tetragonal MgLaCuGa$_2$ [I$\bar{4}$m2]
functional: HSE12s
density of states within about 0.4 eV of the Fermi level: 0.410 states/eV per atom

Hf3Sb [P1], Sn substituting for Sb, 1 in 8
functional: r²SCAN
lattice constant a: 5.671 Å
lattice constant b: 8.413 Å
lattice constant c: 8.417 Å
mean distance from the doped site to its 9 nearest neighbours: 2.946 Å
change in volume per atom: 0.193 %

tetragonal CaRuCuSi$_2$ [I$\bar{4}$m2]
functional: r²SCAN
density of states within about 0.2 eV of the Fermi level: 0.521 states/eV per atom

Sc5ZrN6 [C2/m], O substituting for N (site 2 of 2), 1 in 18
functional: vdW-DF-C09
remark: doubtful: it includes the strain energy of another functional's geometry
substitution energy: -2.08 eV

tetragonal Sr$_5$Ga$_2$Bi [I4/mcm], $\mathrm{Sn_{Ga}}$ (site 2 of 2), dopant: Sn, 25%
functional: r²SCAN
density of states within about 0.4 eV of the Fermi level: 0.689 states/eV per atom

hexagonal Sc$_{10}$As$_3$Se$_3$ [P$\bar{6}$2m], $\mathrm{V_{Se}}^{×}$, supercell of 32 atoms
functional: MS-PBEl
density of states within about 0.4 eV of the Fermi level: 0.785 states/eV per atom

monoclinic Hf$_3$S$_2$Se$_2$Te$_2$ [C2], isolated sheet, 2 ML
functional: HSE06+D3
mean distance to the nearest neighbour: 2.630 Å
height between the outermost atoms: 10.31 Å
mean spacing of the layers: 6.628 Å

monoclinic Ga$_4$N$_2$PAs(010) surface [Cm], slab thickness = 5.3 Å
functional: GGA-PBEsol
surface energy: 0.54 J/m2

monoclinic TiBrClI [P2$_1$/m]
functional: HSE06+D3(BJ)
remark: doubtful: the cell's symmetry or starting geometry may have kept it from a lower structure
largest spin moment on one atom: 0.215 μB

W2NiB2 [Immm], Al substituting for B, 1 in 14
functional: GGA-PBEsol
substitution energy: 2.59 eV

tetragonal Ga$_2$SnBi$_2$(101) surface [I4/mmm], slab thickness = 3.7 Å
functional: HISS
work function: 4.47 eV

cubic CaLaAuSn [F$\bar{4}$3m], $\mathrm{Au_{Ca}}^{×}$, 32-atom cell, μ$_i$ = μ$_i$(pure element)
functional: AM05
remark: doubtful: it includes the strain energy of another functional's geometry
defect formation energy: 1.50 eV

tetragonal AgAlGeO$_4$ [I$\bar{4}$], $\mathrm{Pb_{Al}}$, site fraction 1/5
functional: r²SCAN
net spin moment of the cell: 1 μB
largest spin moment on one atom: 0.147 μB

tetragonal CaNiSiGe$_2$(100) surface [I4mm], slab thickness = 8.4 Å
functional: HSE
work function: 4.21 eV

Y$_5$P$_4$S, (100) surface slab, ~9 Å thick ({310} of the parent cubic lattice), outermost Y replaced by Sc
functional: GGA-PBEsol
density of states within about 0.2 eV of the Fermi level: 0.266 states/eV per atom

orthorhombic Ba$_2$Pt$_5$Ga$_4$ [Fmmm], $\mathrm{Cd_{Ga}}$, site fraction 1/12
functional: r²SCAN
substitution energy: 0.77 eV

monoclinic In$_6$Al$_2$N$_4$AsP$_3$ [Cm]
functional: r²SCAN
density: 4.752 g/cm³
mean distance to the nearest neighbour: 2.154 Å
lattice constant a: 12.38 Å
lattice constant b: 7.502 Å
lattice constant c: 8.946 Å
β of the conventional cell: 125.6 °

A15 V$_3$Pd, $\mathrm{Ca_{V}}$, dopant: Ca, 16.7%
functional: GGA-PBEsol
density of states within about 0.4 eV of the Fermi level: 1.213 states/eV per atom
spin polarisation near the Fermi level: 4.05 %
net spin moment of the cell: 0.969 μB
largest spin moment on one atom: 1.238 μB

triclinic TaNbIr$_4$ [P1]
functional: r²SCAN
density: 18.76 g/cm³
mean distance to the nearest neighbour: 2.718 Å
mean distance from Ta to its 12 nearest neighbours: 2.811 Å
mean distance from Nb to its 12 nearest neighbours: 2.809 Å

triclinic Mg$_5$Rh$_4$Ga$_2$(001) surface [P$\bar{1}$], slab thickness = 22.4 Å
functional: DFT-LDA
density of states within about 0.2 eV of the Fermi level: 0.326 states/eV per atom

Mg3Ag2Ga9 [C2/m], (100) surface, 12.0 Å film
functional: HSE
remark: doubtful: it includes the strain energy of another functional's geometry
surface energy: 0.75 J/m2

cubic TiTa$_6$W [Pm$\bar{3}$], $\mathrm{Hf_{Ti}}$, site fraction 1/4
functional: rev-vdW-DF2
remark: doubtful: it includes the strain energy of another functional's geometry
substitution energy: 0.24 eV

monoclinic HfNi$_6$Ga$_6$ [C2/m], $\mathrm{Zn_{Ga}}$ (site 3 of 3), site fraction 1/12
functional: r²SCAN
density of states within about 0.4 eV of the Fermi level: 0.552 states/eV per atom

monoclinic Li$_3$H$_3$N$_2$ [Pm], $\mathrm{O_{N}}$ (4-fold site), site fraction 1/8
functional: GGA-PBEsol
substitution energy: -0.46 eV

cubic Mg$_6$AlO$_8$ [Fm$\bar{3}$m], $\mathrm{V_{O}}^{×}$ (5-fold site), supercell of 60 atoms
functional: r2SCAN+rVV10
density of states within about 0.4 eV of the Fermi level: 0.465 states/eV per atom

Ta$_4$AlC$_3$ MAX phase, $\mathrm{Ru_{Ta}}$ (6-fold site), dopant: Ru, 12.5%
functional: HISS
density of states within about 0.4 eV of the Fermi level: 0.251 states/eV per atom

monoclinic BaPt$_2$GeBi(010) surface [P2$_1$/m], slab thickness = 7.0 Å
functional: HSE
density of states within about 0.2 eV of the Fermi level: 0.444 states/eV per atom

tetragonal PtPdSn$_4$ [P4/mmm]
functional: LAK
density of states within about 0.4 eV of the Fermi level: 0.320 states/eV per atom

TiRh$_2$, (010) surface slab, approximately 8 Å thick
functional: HISS
density of states within about 0.2 eV of the Fermi level: 0.430 states/eV per atom

monoclinic zirconium disilicide [C2/c], $\mathrm{Co_{Si}}$ (next to 2 Si and 6 Zr), site fraction 1/20
functional: PBEsol+DMFT
largest lasting moment of a d shell in the paramagnet: 0.948 μB
largest instantaneous moment of a d shell: 1.574 μB

trigonal CaBi$_2$O$_6$ [P$\bar{3}$1m]
functional: evGW0@r2SCAN
computed band gap: 3.15 eV

monoclinic Ta$_2$CoSi$_2$(100) surface [C2/m], slab thickness = 12.6 Å
functional: GGA-PBEsol
work function: 4.39 eV